{"formula": "rhombohedral HgZnSe₂", "sg": "R3m, #160", "xc": "PET-OMat-S (machine-learned potential)", "remark": "doubtful: it includes the strain energy of another functional's geometry", "energy relative to the P-3m1 phase [meV atom⁻¹]": -112.1}